Simulation summary

1. LiNaPb<sub>2</sub>Cl<sub>6</sub> [R3, rhombohedral], R3 order with 25% unlike pairs: HSE volume per atom 28 Å3/atom
2. CoPdN<sub>3</sub> [R3c, rhombohedral]: r²SCAN calculated density 7.187 g/cc, mean nearest-neighbour (NN) spacing 1.830 Å, cell length a 4.965 Å, c lattice constant 13.46 Å, average distance from the N site to its 4 nearest neighbors 2.001 Å
3. PtPdCd<sub>4</sub> [P4/mmm, tetragonal]: PET-OMat-S (machine-learned potential) K<sub>0</sub> 72 GPa
4. HfTe [P4/nmm, tetragonal], +2.4% biaxial strain in the (001) plane: r2SCAN+D3(BJ) D(E) averaged from about 0.2 eV below to about 0.2 eV above E<sub>F</sub> 0.538 states/eV per atom, mean carrier speed at the Fermi energy 3.209 10⁵ m/s, energy difference ΔE with respect to the unstrained lattice 18.73 meV/atom, mean biaxial stress (tension positive) 4.902 GPa
5. NaLiH<sub>2</sub>S<sub>2</sub> [Pm, monoclinic]: SevenNet-l3i5+D3(BJ) (machine-learned potential) (remark: without LO-TO splitting) highest-frequency Γ mode without LO–TO splitting 2607 cm^-1
6. N-Nb<sub>2</sub>O<sub>5</sub> [C2/m, monoclinic], +3% biaxial strain in the (100) plane: HSE cell length a 28.51 Å, length of lattice vector b 3.898 Å, c lattice constant 18.19 Å, calculated density 4.370 g/cc, mean nearest-neighbour (NN) spacing 1.858 Å, distance from niobium to the closest atom in its first coordination shell 1.728 Å [experimental value: unstrained Nb2O5 (phase not stated): density 4.55 g/cm³]
7. HfTi<sub>2</sub>Ga<sub>4</sub> [Immm, orthorhombic]: vdW-DF theoretical band-gap energy 0.0 eV
8. MoPt<sub>4</sub>Ni<sub>4</sub> [I4/mmm, tetragonal]: GGA-PBEsol volume per atom 13 Å3/atom
9. N [C2/c], at 4 GPa: GLLB-SC m<sub>h</sub>* (harmonic average over directions) 4.275 m_e
10. Co<sub>2</sub>WSi<sub>2</sub> [I4/mmm, tetragonal]: r²SCAN theoretical band-gap energy 0.0 eV
11. Mo<sub>3</sub>Al [Fm-3m, cubic]: HSE03 D(E) averaged from about 0.2 eV below to about 0.2 eV above E<sub>F</sub> 0.682 states/eV per atom, mean carrier speed at the Fermi energy 5.294 10⁵ m/s
12. B2 MnPd [Pm-3m], -1.2% biaxial strain in the (001) plane: WC (remark: not the ground state) D(E) averaged from about 0.2 eV below to about 0.2 eV above E<sub>F</sub> 0.559 states/eV per atom, mean carrier speed at the Fermi energy 4.922 10⁵ m/s, spin polarisation near the Fermi level -53.63 %, maximum spin magnetic moment on a single atom 3.788 μ_B, magnetocrystalline anisotropy K per atom (K > 0 for an easy axis) -0.041 meV/atom, E<sub>MCA</sub>/V (easy axis positive) -0.445 MJ/m³ [experimental value: unstrained MnPd (CuAuI type, P4/mmm): ordered moment 4.4 μB (for Mn, 298 K, neutron diffraction)]